{"formula": "SrPbHfTiO₆", "sg": "Pmm2", "xc": "GGA-PBEsol", "volume per atom [Å3/atom]": 13}
{"formula": "YScAl₄N₆", "sg": "Cm", "case": "at the lattice parameters of YScGa₄N₆", "xc": "mBJ", "hole conductivity effective mass (directional harmonic mean) [m_0]": 1.628}
{"formula": "Tl₂MnGeTe₄", "sg": "I4̄2m", "case": "(001)-plane biaxial strain: +1.2%", "xc": "GGA-PBEsol", "max. atomic spin moment ms [μ_B]": 3.947, "strain energy per atom [meV atom⁻¹]": 0.725, "mean in-plane stress σ∥ (positive = tensile) [GPa]": 0.416}
{"formula": "In₅GaAl₂N₈", "sg": "Cm", "case": "(001)-plane biaxial strain: -2.4%", "xc": "r²SCAN", "electron effective mass [m_0]": 0.14}
{"formula": "Mn₂Ni₄InGa", "sg": "R3̄m", "case": "uniaxial strain ∥ [11̄00]: -2.4%", "xc": "r²SCAN", "mean density of states in a window of roughly ±0.2 eV centred on EF [states/eV per atom]": 0.530, "spin polarisation of the electronic states near the Fermi level [%]": -33.21, "max. atomic spin moment ms [μ_B]": 3.740}
{"formula": "ZrCuPb", "sg": "P6₃/mmc", "case": "(0001)-plane biaxial strain: +1.2%", "xc": "PW91", "volume per atom [Å3/atom]": 20}
{"formula": "Zn8S3Se5", "sg": "R3m", "xc": "Stillinger-Weber (force field)", "volume per atom [Å3/atom]": 22}
{"formula": "YbPbS₂", "sg": "R3̄m", "xc": "TPSS", "remark": "doubtful: it includes the strain energy of another functional's geometry", "E_f [eV/atom]": -1.5}
{"formula": "3R-MoS₂", "case": "uniaxial strain ∥ [0001]: +2%", "xc": "HSE06@PBE", "calculated bandgap energy [eV]": 1.4}
{"formula": "Ga₂B₂N₃P", "sg": "P6̄m2", "case": "at the lattice parameters of Al₂B₂N₃P", "xc": "LDA", "calculated bandgap energy [eV]": 0.0}
{"formula": "LuBiAl2O6", "sg": "P4/mmm", "case": "at 10 GPa", "xc": "GGA-PBE", "calculated direct gap Eg,dir [eV]": 3.213}
{"formula": "Au4PbBi", "sg": "F-43m", "case": "+1.6% biaxial strain in the (001) plane", "xc": "GGA-PBEsol", "mean density of states in a window of roughly ±0.2 eV centred on EF [states/eV per atom]": 0.362}